Computed values

NbVC (P3m1), (11-20) surface, 6.1 Å film
functional: DFT-LDA
work function: 3.3 eV

HfSnS2Se2 (P2/m), sheet, 3 layers
functional: MS2
work function: 6.1 eV

body-centered tetragonal In(001), 8.6 Å film
functional: PBE+D3(BJ)
work function: 4.0 eV
observed: In (I4/mmm): work function 4.1 eV

tetragonal WSi$_2$(110) (I4/mmm, #139), 9.0 Å film
functional: optB88-vdW
work function: 4.5 eV
observed: WSi2 (I4/mmm): work function 4.7 eV (approximate mid-value of reported values)

Mg2PtSi, (10-10) film, about 7 Å thick (on the ordered crystal's own axes)
functional: DFT-LDA
work function: 3.9 eV

InBi (P4/nmm), (100) surface, 14.7 Å film
functional: GGA-PBEsol
work function: 4.1 eV

MnNbAs$_2$, (10$\bar{1}$0) slab, about 9 Å thick, with Bi for the outermost As
functional: GGA-PBE
work function: 4.4 eV

AuBi$_2$(111) (Fm$\bar{3}$m, #225), 12.3 Å film
functional: GGA-PBE
work function: 4.0 eV